NH2- and NH-covered beta-phase Si3N4(0001) (6.0 and 6.0 per nm², respectively), N atom (in ClH7HfN3Si; bonded to H, Si and Hf) of the adsorbed product of the step Hf-N-H* + SiH2Cl2 → Hf-N-SiH2Cl* + HCl (earlier: HfCl4 binds at N-H and loses Cl as HCl, then NH3 replaces the grafted group's Cl with NH2, releasing HCl (three times)), 0.67 nm⁻² coverage
functional: HSE06 ΔSCF on r2SCAN+rVV10 geometries
remark: not checked against measurements; the product may have lower forms
N 1s binding energy shift relative to N bonded to 3 H in gas-phase NH3: -5.58 eV

4H-carborundum, complex of a N atom occupying a C lattice site and a C-site vacancy, 4H polytype, charge -1, on the C site with 4 Si at 1.89 Å and the C site with 4 Si at 1.88 to 1.90 Å, atom: N with 3 Si at 1.79 Å, part of the defect
functional: PBEsol ΔSCF on r2SCAN geometries
remark: such values missed their lab check
ΔEB(N 1s) relative to N_C (q = +1): -2.04 eV

Mo(110) (clean surface), N atom (bonded to 3 C, and to Mo of the surface; one of 2 alike) of intact adsorbed 1,3-dimethylimidazol-2-ylidene, 0.89 nm⁻² coverage
functional: RPBE ΔSCF on r2SCAN+rVV10 geometries
remark: not checked against measurements
core-level N 1s binding-energy shift (relative to N bonded to 3 C in gaseous IMe, after adding the adsorbate-free surface's work function): -1.16 eV

SiO2/Si3N4 stack (structure 2), N atom (bonded to 3 Si at 1.62 to 1.75 Å; 1.6 Å from the defect's centre; 6.2 Å into the amorphous Si3N4 from the interface) at a Si dangling bond (backed by three N) (charge +1; 6.4 Å into the amorphous Si3N4 from the interface) in a stack
functional: r2SCAN ΔSCF on HSE06 geometries
remark: atoms' shifts narrowly missed their lab check; one small model of the interface
nitrogen 1s binding energy minus its average over the interior of the amorphous Si3N4 lacking the defect: 0.93 eV

amorphous SiO2 with a surface OH density of 4.1 nm⁻², N atom (in C11H24N3Zr; bonded to 2 C and Zr; N-C 1.44 Å, N-Zr 2.08 Å) of reacted ZrCp(NMe2)3 (turned into C11H24N3Zr (with H from the slab, on O)), 0.69 nm⁻² coverage
functional: r2SCAN ΔSCF on r2SCAN+rVV10 geometries
remark: not checked against measurements; one small patch, and a learned potential made the glass; the surface is metastable, as it has a lower form; other products may be lower
N 1s XPS peak shift on the binding-energy scale, referenced to the N site bonded to 2 C and Zr in the gas-phase ZrCp(NMe2)3 precursor: -0.54 eV
initial-state part of the N 1s shift (relative to N bonded to 2 C and Zr in gaseous ZrCp(NMe2)3): -0.01 eV
final-state (screening) part of the N 1s shift (relative to N bonded to 2 C and Zr in gaseous ZrCp(NMe2)3): -0.53 eV

bare α-Al2O3(0001), N atom (in H8NSi3; bonded to 3 Si, and to Al of the surface) of reacted trisilylamine (split into H8NSi3 (on Al and O) and H (on Al)), coverage 0.73 per nm²
functional: PBEsol ΔSCF on r2SCAN+rVV10 geometries
remark: not checked against measurements; other products may be lower
N 1s binding energy shift relative to N bonded to 3 Si in gas-phase SiH3(NSi2H6): -1.22 eV

bare NiAl(110) surface, N atom (bonded to 2 C and Sn) of intact adsorbed Sn(NMe2)4, 1.08 nm⁻² coverage
functional: r2SCAN ΔSCF on r2SCAN+rVV10 geometries
remark: not checked against measurements; partly dissociated, with a bond stretched by over 18%; the hole is probably overscreened in this small cell; a charge-transfer final state, so the main line may lie higher
ΔBE(N 1s) relative to N bound to 2 C and Sn in TDMASn vapor after adding the pre-adsorption work function φ: -0.45 eV
final-state (screening) part of the N 1s shift (relative to N bonded to 2 C and Sn in gaseous Sn(NMe2)4, after adding the adsorbate-free surface's work function): -1.57 eV

indium gallium zinc oxide [P2/m], complex of a N atom occupying an O lattice site and an O-site vacancy, Ga and Zn ordered in rows, charge -1, on the O site with 2 Ga at 1.88 to 2.15 Å and 2 Zn at 1.97 Å and the O site with 2 Ga at 1.90 Å and 2 Zn at 1.99 to 2.34 Å, atom: N with 2 Ga at 1.86 to 1.90 Å and 2 Zn at 1.95 to 2.03 Å, part of the defect
functional: r2SCAN ΔSCF
remark: such values missed their lab check
ΔEB(N 1s) relative to N_O (q = -1): 0.32 eV
initial-state N 1s binding-energy shift with respect to the N_O defect with charge -1: 0.44 eV
final-state component of the N 1s CLS (vs. N_O with q = -1): -0.12 eV

SiO2 film on the GaN(1-100) substrate, N atom (bonded to 4 Ga at 1.94 to 1.96 Å; 6.2 Å into the GaN from the interface) in a stack
functional: HSE06 ΔSCF
remark: atoms' shifts narrowly missed their lab check; one small model of the interface
N 1s chemical shift from the average binding energy in the bulk-like region of the GaN: 0.00 eV

wurtzite GaN [P63mc], Ge on Ga's site next to interstitial H, charge 0, atom: N with 4 Ga at 1.93 to 1.96 Å, 2.4 Å from the defect
functional: HSE06 ΔSCF on r2SCAN geometries
remark: such values missed their lab check
ΔBE(N 1s) vs. defect-free bulk: -0.23 eV

Si3N4 on (001) silicon, N atom (bonded to 3 Si at 1.71 to 1.84 Å; 2.4 Å from the defect's centre; 3.0 Å into the amorphous Si3N4 from the interface) at interstitial H (charge -1; 1.1 Å into the amorphous Si3N4 from the interface) in a stack
functional: PBEsol ΔSCF on HSE06 geometries
remark: atoms' shifts narrowly missed their lab check; one small model of the interface
N 1s core-level shift relative to the same atom in the defect-free structure: -1.13 eV
initial-state contribution to the N 1s core-level shift relative to the same atom without the defect: -1.10 eV
ΔEB^final(N 1s), screening term only, vs. the same atom without the defect: -0.03 eV

Ru(0001) surface with a 1/4 ML p(2×2) oxygen adlayer in hcp hollow sites, N atom (bonded to N) of intact adsorbed N2, 0.99 nm⁻² coverage
functional: r2SCAN ΔSCF on r2SCAN+rVV10 geometries
remark: not checked against measurements
N 1s binding energy plus the adsorbate-free surface's work function, minus the same level's binding energy for N bonded to N in gas-phase N2: -5.86 eV
initial-state N 1s CLS vs N bonded to N in N2(g), with the adsorbate-free surface work function Φ added: 0.22 eV
final-state contribution ΔE_final to the N 1s BE shift from N bonded to a neighboring N in gaseous N2 (vacuum-referenced by adding the adsorbate-free surface's work function): -6.08 eV

ZrO2(-111) (monoclinic, hydroxylated, bridging OH at 4.5 nm⁻²), N atom (in C7H12NOZr; bonded to 2 C and Zr, and to Zr of the surface) of the adsorbed product of the step O-Zr(C5H5)(NMe2)2* + H2O → O-Zr(C5H5)(NMe2)(OH)* + HNMe2 (earlier: ZrCp(NMe2)3 binds at O-H and loses NMe2 as HNMe2), 0.75 nm⁻² coverage
functional: r2SCAN ΔSCF on r2SCAN+rVV10 geometries
remark: not checked against measurements; the product may have lower forms
N 1s XPS peak shift on the binding-energy scale, referenced to the N site bonded to 2 C and Zr in the gas-phase ZrCp(NMe2)3 precursor: -0.27 eV
initial-state part of the N 1s shift (relative to N bonded to 2 C and Zr in gaseous ZrCp(NMe2)3): 0.72 eV
final-state (screening) part of the N 1s shift (relative to N bonded to 2 C and Zr in gaseous ZrCp(NMe2)3): -0.99 eV

baddeleyite-type hafnium(IV) oxide, complex of a N interstitial and a N interstitial, charge +2, on the O site with 3 Hf at 2.04 to 2.14 Å, atom: N with 1 N at 1.22 Å, 1 O at 1.36 Å and 3 Hf at 2.30 to 2.95 Å, part of the defect
functional: r2SCAN ΔSCF
remark: such values missed their lab check
ΔEB(N 1s) relative to N_O (q = -1): 7.63 eV
initial-state N 1s binding-energy shift with respect to the N_O defect with charge -1: 7.15 eV
final-state component of the N 1s CLS (vs. N_O with q = -1): 0.48 eV

Rh(111) (clean surface), N atom (bonded to N and C, and to Rh of the surface) of intact adsorbed benzotriazole, 1.01 nm⁻² coverage
functional: r2SCAN ΔSCF on r2SCAN+rVV10 geometries
remark: not checked against measurements
core-level N 1s binding-energy shift (relative to N bonded to N and C in gaseous benzotriazole, after adding the adsorbate-free surface's work function): -1.50 eV
initial-state part of the N 1s shift (relative to N bonded to N and C in gaseous benzotriazole, after adding the adsorbate-free surface's work function): 2.09 eV
final-state (screening) part of the N 1s shift (relative to N bonded to N and C in gaseous benzotriazole, after adding the adsorbate-free surface's work function): -3.59 eV

clean (010)-oriented NiSi surface (Pnma convention, b shorter than a and c), N atom (bonded to 2 H and N, and to Si of the surface) of intact adsorbed N2H4, 0.89 nm⁻² coverage
functional: RPBE ΔSCF on r2SCAN+rVV10 geometries
remark: not checked against measurements; the thin slab distorts; the surface is metastable, as it has a lower form; at best metastable, as a reacted form is lower
N 1s core-level shift relative to N bonded to 2 H and one N in gas-phase N2H4 after adding the work function of the adsorbate-free surface: 0.08 eV